{"compound": "Pd4 Sc5 Zn1(110) surface", "space_group": "P4/mmm", "system": "film thickness 4.6 Å", "method": "r2SCAN", "density of states within about 0.2 eV of the Fermi level [states/eV per atom]": 0.800}